First-principles data

At the r2SCAN+rVV10 level, monoclinic Ce1 Cl1 S2 Tl1 (space group P2_1/m) shows an E(VB) − E(VB−1) of 0.01 eV. At the r2SCAN+rVV10 level, rhombohedral I1 Na1 Pb1 S1 (space group R3m) shows a m_e* of 0.48 m0. According to r²SCAN, orthorhombic Ag1 Bi1 O1 S1 (space group Pcca) has an E(VB) − E(VB−1) of 0.12 eV. At the HSE06 level, trigonal Cl8 Ga2 In1 Tl1 (space group P-3) shows a computed band-gap energy of 4.60 eV. According to r²SCAN, polar LiOsO3 has a formation enthalpy of -1.52 eV per atom. According to r2SCAN+rVV10, monoclinic As1 Cd1 Te3 Tl1 (space group P2_1/m) has a computed E_g (direct) of 1.10 eV and a computed band gap in the presence of spin-orbit coupling of 0.77 eV. According to r2SCAN+rVV10, rhombohedral Pu1 Rb4 Se8 Y3 (space group R-3m) has a distance to the convex hull of 0.0 meV per atom, an atomization energy per atom of 4.59 eV per atom, a mass density of 5.04 g/cm^3 and a heat of formation with spin-orbit effects included of -1.981 eV per atom. At the r²SCAN level, fcc In shows an elastic modulus c11 of 41.8 GPa, an elastic modulus c12 of 42.7 GPa and an elastic modulus c44 of 4.1 GPa. At the r²SCAN level, Y4PSe3 (space group Cmmm) shows a (ρλ)_max (worst transport axis) of 25.4 ×10⁻¹⁶ Ω m². At the r²SCAN level, Y3Rh4 (space group R-3) shows an Y 4d orbital occupancy per atom of 2.0, an occupied Y 4d band center relative to the Fermi level of -2.38 eV, a Rh 4d orbital occupancy per atom of 8.5 and an occupied Rh 4d band center relative to the Fermi level of -2.03 eV. At the r²SCAN level, rhombohedral Ag1 Ir1 Pd2 Sc4 (space group R-3m) shows a C_abs/V of a small sphere in water (400–700 nm) of 27 μm²/μm³ and a C_abs/V of a small sphere in water (700–1350 nm) of 6.9 μm²/μm³. According to r²SCAN, trigonal Ge1 In1 O6 Ta1 (space group P-31c) has an effective mass of holes in the a–b plane of 6.9 m0 and a c-axis hole mass m_h,c of 1.7 m0.